Simulation summary

a-InGaZnO₄ (low density, 4.75 g/cc), In atom (neighbours O at 2.06, 2.07 and 2.07 Å; nearest metal Ga at 3.05 Å; 1.63 Å from the defect) with the most spin in its sphere at an O vacancy (charge +1; the missing O was bonded to 2 In and 1 Ga; nearest metals In at 1.6 Å, Ga at 1.9 Å, Zn at 2.5 Å, In at 2.8 Å and Ga at 3.0 Å)
functional: HSE06 on r2SCAN geometries
remark: not checked against measurements; a learned potential made the glass; this method's Ga and In couplings were 30 to 70% too small in two measured radicals; the isotropic part lacks core polarization; this form is never the stable one in HSE06
isotropic ¹¹⁵In hyperfine coupling: 1972 MHz
principal ¹¹⁵In hyperfine value (smallest in size): 1874 MHz
principal ¹¹⁵In hyperfine value (middle in size): 1881 MHz
principal ¹¹⁵In hyperfine value (largest in size): 2161 MHz